Simulation summary

RuO adsorbed on Ru(0001) with a precoverage of 3.9 CO nm⁻² (1.02 nm² cell) was studied in rev-vdW-DF2, where its adsorbate net charge from Bader charge analysis equals -0.30 e, its work-function difference between the surface with and without the adsorbate equals -0.29 eV and its highest-frequency harmonic mode of the adsorbate equals 528 cm-1.
SnMe(NMe2)3 adsorbed on α-cristobalite SiO2(101) with 4.9 single silanols per nm² (coverage 0.61 per nm², intact) was studied in r²SCAN+rVV10, where its Q_Bader(adsorbate), net equals 0.21 e and its adsorbate-induced shift of the vacuum level equals -1.30 eV.